triclinic AuAsSe₄ (No. 2) by r2SCAN+rVV10 → mean Bader charge on gold atoms 0.18 e, mean Bader charge on arsenic atoms 0.64 e, mean Bader charge on selenium atoms -0.21 e
rhombohedral NiGeO₃ (No. 148) by r2SCAN+U → mean Bader charge on nickel atoms 1.36 e, mean Bader charge on germanium atoms 2.52 e, mean Bader charge on oxygen atoms -1.29 e
tetragonal Sr₂BiAs₂ (No. 127) by r2SCAN+rVV10 → mean Bader charge on strontium atoms 1.39 e, mean Bader charge on bismuth atoms 0.01 e, mean Bader charge on arsenic atoms -1.40 e
monoclinic ScPu₂Br₆ (No. 12) by r2SCAN+rVV10 → mean Bader charge on scandium atoms 1.68 e, mean Bader charge on plutonium atoms 1.31 e, mean Bader charge on bromine atoms -0.72 e
orthorhombic Mg₈Ag₂Ga (No. 71) by r2SCAN → mean Bader charge on magnesium atoms 1.39 e, mean Bader charge on silver atoms -3.91 e, mean Bader charge on gallium atoms -3.29 e
monoclinic LaSmNBr₃ (No. 12) by r2SCAN+rVV10 → mean Bader charge on lanthanum atoms 1.95 e, mean Bader charge on samarium atoms 1.91 e, mean Bader charge on nitrogen atoms -1.74 e, mean Bader charge on bromine atoms -0.71 e
monoclinic Rb₆Au₂ICl₃ (No. 12) by r2SCAN+rVV10 → mean Bader charge on rubidium atoms 0.83 e, mean Bader charge on gold atoms -0.79 e, mean Bader charge on iodine atoms -0.80 e, mean Bader charge on chlorine atoms -0.86 e
monoclinic FrKSnS₃ (No. 12) by r2SCAN+rVV10 → mean Bader charge on francium atoms 0.82 e, mean Bader charge on potassium atoms 0.84 e, mean Bader charge on tin atoms 1.55 e, mean Bader charge on sulfur atoms -1.07 e
monoclinic Cu2SiS3 (Cc) by r2SCAN → mean Bader charge on copper atoms 0.55 e, mean Bader charge on silicon atoms 2.54 e, mean Bader charge on sulfur atoms -1.21 e
triclinic C₂₀H₁₆N₄O₁₆Pr₂ (No. 2) by r2SCAN+rVV10 → mean Bader charge on nitrogen atoms -1.35 e, mean Bader charge on hydrogen atoms 0.43 e, mean Bader charge on praseodymium atoms 2.35 e, mean Bader charge on carbon atoms 0.71 e, mean Bader charge on oxygen atoms -1.28 e
triclinic Ti₄VO₈ (No. 1) by r2SCAN+U → mean Bader charge on titanium atoms 2.15 e, mean Bader charge on vanadium atoms 1.66 e, mean Bader charge on oxygen atoms -1.28 e
orthorhombic HoFe₆Sn₆ (No. 71) by r2SCAN → mean Bader charge on holmium atoms 1.44 e, mean Bader charge on iron atoms 0.01 e, mean Bader charge on tin atoms -0.25 e